Compound; System; Functional; Remark; Energy change on moving the solute from a substitutional site in bulk RhAl to the most stable segregation site [eV]
Mg substituting for Al at the Σ3 (112)[1-10] symmetric tilt grain boundary in CsCl-type RhAl; one solute atom per 0.87 nm²; RPBE; not checked against measurements; 0.06